Simulation summary

According to LAK on r2SCAN geometries, an O atom (bonded to 2 In, 1 Ga and 1 Zn at 1.99 to 2.18 Å) in amorphous oxide with a metal composition of In:Ga:Zn = 3:1:1 (defect-free, quenched sample 1) (remark: such values missed their lab check; a learned potential made the glass) has an oxygen-17 quadrupolar coupling C_Q of 2.16 MHz. According to rev-vdW-DF2, the reaction CH3CH(CH3)C(CH3)CH3* → CH3C(CH3)C(CH3)CH3* + H* on Al-terminated RuAl(100) has a C-H bond length in the transition state (breaking bond) of 1.87 Å, a magnitude of the imaginary vibrational wavenumber at the saddle point, slab kept rigid of 378 cm-1, a net Bader charge of the adsorbate at the transition state of -0.90 e and a ΔZPE‡ (forward) of -0.13 eV. At the rev-vdW-DF2 level, the reaction CH3CH* → CH3* + CH* on Al-terminated Al3Ta(110) shows a transition-state C–C bond length for the bond being broken of 2.17 Å, a magnitude of the imaginary vibrational wavenumber at the saddle point, slab kept rigid of 461 cm-1, a net Bader charge of the adsorbate at the transition state of -1.74 e and a ΔZPE‡ (forward) of -0.08 eV. According to r2SCAN on r2SCAN+rVV10 geometries, substitutional Hf on the Nb site at the 180° (11-20) domain wall of LiNbO3 (R3c) (the Y wall, charge -1, defect at (0, 0, 0) of the non-polar parent's rhombohedral cell, one defect per 82 Å² of wall) (remark: not checked against measurements; uncorrected for its images' field, which can attract the wall) has an activation energy for the domain wall to step through the defect (easier direction) of 0.141 eV, an E_a for the wall step through the defect, harder direction of 0.142 eV, a maximum cumulative energy rise as the domain wall passes the defect, easier direction of 0.308 eV and a ΔE_barrier for the DW to pass the defect, overall, harder direction of 0.308 eV. According to r2SCAN+rVV10, wurtzite-type GaN with calcium substituted on 16.7% and zirconium on 16.7% of the cation sites (stress-free, one quasi-random Ga32Ca8Zr8N48 cell, uniform polarization reversal through the layered hexagonal structure) has a mean anion–cation relative displacement of 1.198 Å and an average effective charge carried by an anion during switching of -3.04 e. At the rev-vdW-DF2 level, the elementary step SiHF* → SiH* + F* on the Si-terminated (011) surface of MnP-type RhSi (axes b < a < c) (remark: not checked against measurements) shows a reaction energy with each species adsorbed separately of -0.02 eV. According to r2SCAN on r2SCAN+rVV10 geometries, a slab model of the orthorhombic Pca21 ZrO2 (101) surface (free-standing, 8 cation layers) (polar axis c, with 1 H2O taken up on each face per 37 Å² cell) (remark: not checked against measurements) has a parent-crystal ΔE vs. bulk monoclinic (P21/c) of 50.0 meV per cation. At the HSE06 level, the H-H pair (H(i)–H(i)) in cubic calcium fluoride (in its lowest form at each charge) (remark: not checked against measurements) shows a V_rel (q = 0) of 5.2 Å^3, a dE_f/dε for biaxial strain in the (001) plane, tension positive, q = 0 of -40 meV/%, a rate of change of the formation energy with uniaxial-stress tensile strain along [110], q = 0, lowest value over orientations of -15 meV/% and a strain derivative of the defect formation energy for uniaxial stress along [110] (tensile strain positive), charge state 0, maximum over defect orientations of -6 meV/%. At the PBEsol on rescaled r2SCAN geometries level, a free-standing (111) slab, 0.67 nm thick, of iridium (Ir) (space group Fm-3m, #225) (3 atomic layers, with 7.8 N atoms/nm² adsorbed in an ordered layer on the top face, 300 K, current along [1-21]) (remark: not checked against measurements) shows a G_ball/W of 11.6 G₀/nm, a ballistic conductance per unit cross-sectional area of 1.35 ×10¹⁵ S/m², a ratio of ballistic conductance per cross-sectional area to that of the bulk of 0.668, a ratio of electrical conductivity to that of the bulk for a common constant relaxation time of 0.433 and a fraction of the adsorbate-free film's ballistic conductance along the same lattice direction of 0.651. At the r2SCAN ΔSCF level, an In atom (with a share of the trapped electrons; neighbours O at 2.21, 2.28, 2.32, 2.33 and 2.36 Å; nearest metal Ga at 3.23 Å; 1.97 Å from the defect) at an O vacancy (charge 0; the missing O was bonded to 3 In and 1 Zn; nearest metals In at 1.9 Å, In at 2.0 Å, In at 2.4 Å, Zn at 2.7 Å and Ga at 3.6 Å) in amorphous oxide with a metal composition of In:Ga:Zn = 4:1:1 (remark: not checked against measurements; a learned potential made the glass; it may ionize in a larger cell) shows an In 3d XPS binding energy shift vs. the mean over In atoms in the defect-free film of -0.45 eV. According to HSE06-D3(BJ)//r2SCAN+rVV10, tetrakis(dimethylamido)hafnium adsorbed on a full inhibitor layer of aniline (bound by aniline + OH* → C6H6N* + H2O; 2.7 per nm²) on amorphous TiO2 with 4.1×10¹⁴ OH/cm² (1.46 nm² cell) (remark: not checked against measurements; one patch of a glass that a learned potential made) has an energy of molecular adsorption, with negative values meaning bound of -2.28 eV. According to rev-vdW-DF2, the reaction CH3CH(CH3)NCHCH* → CH3C(CH3)NCHCH* + H* on Si-terminated NiSi2(111) has a C-H bond length in the transition state (breaking bond) of 1.71 Å, a magnitude of the imaginary vibrational wavenumber at the saddle point, slab kept rigid of 561 cm-1, a net Bader charge of the adsorbate at the transition state of -1.51 e and a ΔZPE‡ (forward) of -0.18 eV. At the HSE06+rVV10 on r2SCAN+rVV10 geometries level, one Pb atom on free-standing pristine hexagonal bilayer SiO2 (remark: the same calculation in r2SCAN+rVV10 missed its lab check) shows a binding energy at the most stable site, relative to the free atom (positive = bound) of 0.28 eV and a saddle-point energy for passing through, measured from the free-atom limit of 1.64 eV. According to HISS, a Lu atom occupying a Hf lattice site (Lu(Hf)) in m-hafnium oxide (net spin 2 μB at charge +1 and 1 μB at charge 0) (remark: the same atoms are lower as another defect; from an extrapolated curve; such values missed their lab check) has a lattice relaxation energy in charge state +1, starting from the relaxed structure of charge state 0 of 1.27 eV and a Huang–Rhys factor for lattice relaxation after the charge-state change 0 → +1, evaluated in charge state +1 of 40. At the r2SCAN+rVV10 level, the reaction OH(surface) + 1/2 Cl2(g) → Cl(surface) + 1/2 O2(g) + 1/2 H2(g) on Cl-substituted hydroxylated β-Ga2O3(010) (0.7 OH/nm² replaced, out of 5.8 terminal and 5.8 bridging OH/nm²) (1.37 nm² cell) (remark: not checked against measurements) shows an average reaction energy from zero to this coverage of 0.91 eV. According to transition-state theory on r2SCAN+rVV10, the reaction Si-CH3 + NH3 → Si-NH2 + CH4 of one molecule with one Si-CH3 bond in OSG (SiCOH) with two methyl groups per three Si atoms (modeled as Si27C18O45H54) (at one 1.83 Å bond picked for a low transition state, with the attacked Si bonded to 3 O and 1 C, and the leaving C to 3 H and 1 Si at angles of 110°, 110° and 113° to the bond) (remark: not checked against measurements; the glass is a bond-switching model; no tunnelling or back reaction) has a log₁₀(k_0/s⁻¹) at 25 °C, with the zero-point term absorbed into the prefactor k_0 of 16.0, a log10(k/s⁻¹) at 400 °C, with the molecule already next to the bond of 3.2, a log10 of the rate in s⁻¹, normalized per bond, at the equilibrium gas loading for 1 bar and 400 °C of -7.5, a log₁₀(k_0/s⁻¹) at 400 °C, with the zero-point term absorbed into the prefactor k_0 of 14.4, a log10(k/s⁻¹) at 900 °C, with the molecule already next to the bond of 7.5 and a log10 of the rate in s⁻¹, normalized per bond, at the equilibrium gas loading for 1 bar and 900 °C of -1.7. At the r2SCAN+rVV10 level, wurtzite-type AlN with magnesium substituted on 8.33% and hafnium on 8.33% of the cation sites ((0001) film at -2% biaxial strain, one quasi-random Al40Mg4Hf4N48 cell) shows a mean q_B(Al) of 2.50 e, a mean q_B(Mg) of 1.69 e, a mean q_B(Hf) of 2.31 e and a mean q_B(N) of -2.42 e. According to rev-vdW-DF2, Ni(111) slab with a NH2 adsorbate layer (0.85 nm² cell) (remark: at best metastable in rev-vdW-DF2) has a work function at an adsorbate density of 14.2 nm⁻² of 3.61 eV and a Bader net charge per adsorbed species (mean) at 14.2/nm² of -0.36 e. At the r2SCAN + SOC + Boltzmann transport with a constant mean free path level, Au1 Ni3 Si6 (space group R-3m, #166) (r2SCAN structure) (remark: the same calculation in r2SCAN missed its lab check; so anisotropic that a polycrystal's value can lie far from the mean) shows an apparent carrier density 1/(e·abs(⟨R_H⟩)) at 295 K of 2.66 ×10²² cm⁻³ and a Hall mobility at 295 K divided by the mean free path in nm of 1.31 cm²/(V s). According to r2SCAN, tetragonal (P42/nmc) HfO2 with uncompensated vacancies on 4.69% of the O sites (stress-free, Hf32O61 cell) (remark: not checked against measurements; the tetragonal cell is distorted, and is tetragonal only on average; the cell is held, and may deform if free) has an average high-frequency dielectric constant ε_∞ of 5.24. According to LC-ωPBE-D3(BJ)/SMD//B3LYP-D4, Si–N bond cleavage in Si(NH2)3-N(CH3)SiH3 (a cluster model of SiCN) by HF together with H3O⁺ in aqueous solution (3 further explicit waters, etchant at 1 mol/L, its parts already together, an alternative to the lowest path found, associative path) (remark: this method missed its lab check; ωB97M-V's Si-N barriers are far below those from measured etch rates) has a maximum Gibbs energy rise from the reactants or any minimum to a later transition state at 25 °C of 45.5 kJ mol⁻¹. At the HSE06 on r2SCAN geometries level, an O atom (bonded to 1 In, 1 Ga and 1 Zn; 3.41 Å from the defect) at an O vacancy holding one H (charge -1; as H on metal; the missing O was bonded to 1 Ga and 2 Zn; nearest metals Ga at 1.8 Å, Zn at 2.3 Å, Zn at 2.7 Å, In at 3.1 Å and Ga at 3.8 Å) in low-density amorphous InGaZnO4 (4.75 g/cm³) (remark: such values missed their lab check; a learned potential made the glass; metals trap two of the electrons, and in HSE06 such forms are almost never as stable as charge +1) shows an oxygen-17 quadrupolar coupling C_Q of 4.82 MHz. At the r2SCAN+rVV10 level, the MoSi2(001)/Pca2_1-Hf0.5Zr0.5O2(001)/MoSi2(001) junction in short circuit with Si termination of both electrodes (8 cation planes thick, ordered alloy, tetragonal MoSi2 strained to fit the film, abrupt single-domain model, polarization counted from cubic fluorite, at the interface that the polarization points toward) (remark: not checked against measurements; the film reconstructed here) shows an interfacial Hf–Mo contact density (Hf in the film, Mo in the electrode) of 3.8 per nm², a minimum Hf(film)–Mo(electrode) interatomic distance d_min of 3.74 Å and an interatomic distance averaged over Hf(film)···Mo(electrode) contacts of 3.83 Å. At the PBEsol on r2SCAN geometries level, yttrium interstitial in amorphous Ta4N5 (relaxed from the largest voids, mean over sites) (remark: not checked against measurements; a learned potential made the glass; the glass settled further at some sites) shows a solution energy relative to bulk Y of -2.29 eV.